Calculated properties

Crystal & Symmetry & System & Functional & Remark & Result \\
\hline
red HgI$_2$ (114) surface & - & I-terminated, with Hg beneath & r²SCAN+rVV10 & - & outward displacement of the outermost I atoms relative to the slab centre -0.04 Å \\
monoclinic HfO2 & P21/c & Ba on Hf's site next to Sr on Hf's site & hybrid DFT (HSE06) & the host may rearrange around Ba_Hf–Sr_Hf(0); the host may rearrange around Ba_Hf(+1); a lower state of Ba_Hf(+1) may be missing; the host may rearrange around Sr_Hf(+2) & E$_b$ for Fermi level at the host's own trapped hole's level (isolated defects minus complex) 0.41 eV \\
ordered Ga$_{0.75}$Al$_{0.25}$N & Pm & nitrogen on the gallium site ($\mathrm{N_{Ga}}$), site multiplicity 1, Wyckoff letter b, coordinates 0.0, 0.5, 0.5 & r²SCAN with HSE06 band edges & further charges may be stable & no-phonon line energy for hole trapping by the defect in charge state 0 2.01 eV; d$_{FC}$ (hole capture, initial charge state 0) 0.77 eV; average phonon energy ⟨ħω⟩ for hole trapping at a defect of charge 0 51 meV; lower bound on the Huang–Rhys factor S for hole capture in charge state 0 15.1; classical activation energy for non-radiative capture of a hole by the defect with charge 0 0.50 eV; luminescence peak if a centre of charge 0 captures a hole radiatively 1.24 eV \\
wurtz-kesterite Li$_2$CoSnS$_4$ (011) surface & - & terminated by 0.5 Li (out of LiS), with S beneath, from the bulk band edges & DFT (r2SCAN) & - & ionisation energy 5.70 eV \\
ordered W$_{0.75}$Mo$_{0.25}$ (101) surface & Immm & terminated by a half layer of Mo, with W beneath & DFT (r2SCAN) & - & work function φ 3.83 eV \\
Sr$_2$Ti$_2$O$_5$ (101) surface & P4/mmm & terminated by a half layer of Sr, with TiO beneath & DFT (r2SCAN) & - & work function φ 2.53 eV \\
Li3SmSb2 & P-3m1 & interstitial Sb, in the growth that favours it most & r²SCAN with HSE06 band edges & further charges may be stable & formation energy E$_f$ of the defect with charge 0 for a Fermi level at the top of the valence band 3.36 eV; formation energy E$_f$ of the defect with charge -1 for a Fermi level at the top of the valence band 3.37 eV \\
BiScS$_3$ (10$\bar{2}$) surface & P2$_1$/m & S-terminated, with ScS beneath, from the bulk band edges & r²SCAN+rVV10 & - & electron affinity 4.22 eV \\
SrLaGaO$_4$ & I4mm & iron-for-gallium substitution ($\mathrm{Fe_{Ga}}$), at the defect's most favorable μ limit & r²SCAN with HSE06 band edges & further charges may be stable & formation energy with the Fermi level at midgap 0.28 eV \\
Sr$_2$MgBiSb & Cmc2$_1$ & carbon-for-antimony substitution ($\mathrm{C_{Sb}}$) & r²SCAN+rVV10 with HSE06 band edges & - & number of unpaired spins in charge state 0 1; number of unpaired spins in charge state -1 0.00 \\
MgSeO$_4$ & Pnma & nitrogen-for-oxygen substitution ($\mathrm{N_{O}}$), crystallographic site 4c, frac. coords. [0.12, 0.25, 0.79] & r²SCAN with HSE06 band edges & - & number of unpaired spins in charge state +3 0.00; number of unpaired spins in charge state +2 1; number of unpaired spins in charge state +1 0.00; number of unpaired spins in charge state 0 1; number of unpaired spins in charge state -1 0.00 \\
SrCaSn (001) surface & Pnma & Sr-terminated, with Sn beneath, from the bulk band edges & DFT (r2SCAN) & - & electron affinity 2.03 eV \\
P$_2$N$_6$H$_{10}$S & P2$_1$/c & chlorine-for-sulfur substitution ($\mathrm{Cl_{S}}$) & hybrid DFT (HSE06) & - & (+1/−1) thermodynamic transition level above the valence band edge 2.72 eV; (+1/−1) thermodynamic transition level below the conduction band edge 2.93 eV \\
Ba(OH)$_2$·H$_2$O (110) surface & Pmc2$_1$ & terminated by O (out of OH), with H (out of OH) and BaH beneath, from the bulk band edges & hybrid DFT (HSE06) & - & ionisation energy 5.97 eV \\
layered perovskite Sr$_2$TiO$_4$ (110) surface & - & terminated by a half layer of O, with Sr$_2$TiO$_2$ beneath, from the bulk band edges & hybrid DFT (HSE06) & - & ionisation energy 6.50 eV \\
Mg$_2$TaN$_3$ & C2/m & tantalum monovacancy ($\mathrm{V_{Ta}}$), at the defect's most favorable μ limit & r²SCAN with HSE06 band edges & - & formation energy E$_f$ of the defect with charge +1 for a Fermi level at the top of the valence band 5.62 eV; formation energy E$_f$ of the defect with charge -5 for a Fermi level at the top of the valence band 11.65 eV \\